Calculated properties

[r²SCAN linear response, mean field] Co₂Mn₂RhSb in No. 164, transition: Curie: linear-response mean-field estimate of the Curie point = 1334 K
[r²SCAN linear response, mean field] Fe3CrO6 in R3, transition: Curie: linear-response mean-field estimate of the Curie point = 1004 K
[r²SCAN linear response] Rb2MnPdF6 in Fm-3m, transition: Curie: linear-response mean-field estimate of the Curie point = 678 K, linear-response Curie–Weiss temperature ΘCW = -421 K, width of the magnon spectrum calculated by linear response = 215 meV, spin-wave stiffness D from linear response = 756 meV Å²
[PBE linear response, mean field] NbO₆V₂ in No. 136, transition: Curie: linear-response mean-field estimate of the Curie point = 595 K
[PBE linear response, mean field] CoMnSi in No. 189, transition: Curie: linear-response mean-field estimate of the Curie point = 1063 K
[r²SCAN linear response, mean field] Fe₃Mn₃O₈ in No. 166, transition: Curie: linear-response mean-field estimate of the Curie point = 1053 K
[PBE linear response, mean field] Co2SeS3 in Pm, transition: Curie: linear-response mean-field estimate of the Curie point = 429 K
[r²SCAN linear response, mean field] Co₉Ni₈Th₂ in No. 166, transition: Curie: linear-response mean-field estimate of the Curie point = 2114 K